Calculated properties

Crystal	Symmetry	System	Theory	Remark	Result
BaHf4S8	R-3m	N substituting for S (site 2 of 2), 1 in 16	vdW-DF-cx	-	electronic DOS in a window of about ±0.4 eV centered on the Fermi energy 0.294 states/eV per atom
AuAg2InSn	Fmm2	-	HSE06	doubtful: it includes the strain energy of another functional's geometry	enthalpy of mixing ΔH_mix from the I4mm end members AuAg₂In₂ and AuAg₂Sn₂ 22.00 meV per atom
TaRh2	Cmmm	(100) surface, 3.9 Å film	r2SCAN	-	electronic DOS in a window of about ±0.2 eV centered on the Fermi energy 0.771 states/eV per atom
SrNiAl₂	R3m	silver-for-nickel substitution, 25% Ag substitution	r2SCAN	-	electronic DOS in a window of about ±0.4 eV centered on the Fermi energy 0.528 states/eV per atom
Mg₂MnCl₆	-	2D form	r2SCAN	-	ionisation energy 6.96 eV
VPdAu	I4mm	(110) surface, 3.9 Å film	PBEsol+SOC	-	electronic DOS in a window of about ±0.2 eV centered on the Fermi energy 1.090 states/eV per atom; maximum absolute local orbital moment 0.007 μB
(111) tricopper silicide surface	Pm-3m	film thickness 10.4 Å	BEEF-vdW	doubtful: it includes the strain energy of another functional's geometry	surface energy per unit area 1.03 J/m2
CuIrS2	P2/m	(100) surface, 17.7 Å film	HSE06	-	CBM depth below vacuum 2.88 eV
CaPt₇Sb₂P₂	I4/mmm	lead-for-antimony substitution, site fraction 1/4	r2SCAN+SOC	doubtful: it includes the strain energy of another functional's geometry	energy of substitution 0.39 eV
TiSn₂O₆	P4₂/mnm	fluorine-for-oxygen substitution (site 2 of 2), site fraction 1/24	r2SCAN	-	energy of substitution -0.13 eV
SrFeN₂	-	film, in (110) orientation,, thickness: approx. 9 Å, indexing: ordered cell, substitution: As for outermost N	r2SCAN	-	computed E_gap 0.00 eV
(10-10) CdSnS₂ surface	P6₃mc	film thickness 14.1 Å	HISS	doubtful: the cells may differ in a second way, such as a distortion that only some of them made, so their differences needn't come from the stated change	computed E_gap 1.98 eV
MgCu4Bi	F-43m	-	HISS	-	electronic DOS in a window of about ±0.4 eV centered on the Fermi energy 0.261 states/eV per atom; VRH shear modulus G 32.42 GPa; Hill Young's modulus EH 86.49 GPa; second-order elastic constant C11 118.5 GPa; second-order elastic constant C12 70.91 GPa; second-order elastic constant C44 39.87 GPa
(010) Pb₄S₃Se surface	P2₁/m	film thickness 4.2 Å	r2SCAN	-	ionisation energy 4.97 eV
Cu₃AgZn₂Si₂Te₈	C2	-	SevenNet-l3i5 (machine-learned potential)	-	polycrystalline shear wave velocity 1.832 km/s; elastic Debye temperature θD 201.2 K
Ba₆Ni₂S₇O	C2	-	r2SCAN	-	maximum local spin moment 1.057 μB
(100) Cs₂AuH₅ surface	I4mm	film thickness 15.5 Å	HSE06	-	CBM depth below vacuum 1.31 eV
PbZrO3	R-3	-	r2SCAN+rVV10	doubtful: it includes the strain energy of another functional's geometry	formation energy from the elements -2.76 eV/atom
ilmenite-type CuVO₃	R-3	-	r2SCAN	-	lattice constant a 4.935 Å; cell length c 14.06 Å; D_calc 5.457 g/cm³; average distance from each atom to its closest neighbor 1.830 Å; mean separation ⟨d⟩ between vanadium and its 3 closest neighbors 1.781 Å
LuFe4Al8	I4/mmm	neutral Al vacancy (14-fold site), 26-atom cell, from the pure elements	PBEsol	-	E_form 2.53 eV
(010) FeCo₂B surface	Pnma	film thickness 13.0 Å	PBEsol	-	net spin moment 1.16 Bohr magnetons per atom
Zr₂V₃Ir	R-3m	-	HSE06	-	computed E_gap 0.00 eV
Cu2HgSiS4	I-42m	-	MACE-MPA-0 (machine-learned potential)	-	lowest optical phonon frequency at Γ (imaginary shown as negative) 40.81 1/cm
Sc₃Co₂Zn	P4/mmm	-	MACE-MPA-0 (machine-learned potential)	-	volume 16.5 Å^3/atom
Au₃Cu₁₂Zn₁₀Ag₂	Fmm2	middle one of the dopant pairs	CHGNet 0.3.0 (machine-learned potential)	-	pair interaction energy (negative = attractive) -0.009 eV
Cd₃Zn₅Te₈	Pmm2	neutral zinc antisite on the tellurium site (site 2 of 6), 32-atom supercell, elemental reference states	r2SCAN+rVV10	doubtful	E_form 3.44 eV
(010) AgBi₂O₃F surface	P2₁/m	film thickness 8.9 Å	r2SCAN	-	CBM depth below vacuum 2.97 eV
Cr₅S₈	C2/m	neutral chromium vacancy (site 3 of 3), calculated in a cell of 26 atoms	HSE06	not the ground state; doubtful: the result may owe much to the strain of another method's geometry	net μ_spin per cell 22.04 μB
NiCu₅	P-3m1	-	r2SCAN+rVV10	-	electronic DOS in a window of about ±0.2 eV centered on the Fermi energy 0.403 states/eV per atom; near-EF spin polarization -18.47 %; maximum local spin moment 0.415 μB
(110) Sn₅SSe₄ surface	I4/mmm	film thickness 11.8 Å	LDA	-	ionisation energy 4.44 eV
calcium metastannate	-	film, in (110) orientation,, thickness: approx. 12 Å, indexing: ordered cell, substitution: Ba for outermost Ca	HSE06	doubtful: the cells may differ in a second way, such as a distortion that only some of them made, so their differences needn't come from the stated change	computed lowest direct band-gap energy E_dir 3.638 eV
Ti3Ge	Cmcm	-	PBEsol+DMFT	-	largest screened d-shell local moment in the paramagnetic phase 0.237 μB; largest instantaneous d-shell magnetic moment 1.669 μB; quasiparticle mass renormalisation 1.229